Task: estimate the HSE06 result for BaIrGa2 (space group R-3m).
Answer: electronic density of states near the Fermi level (within about 0.2 eV) 0.563 states/eV per atom and mean Fermi speed 5.569 10⁵ m/s

Q: What does PBEsol give for the scandium gallium aluminum nitride ScGaAl2N4 (space group Pm, #6)?
A: The bulk modulus B0 is 178 GPa.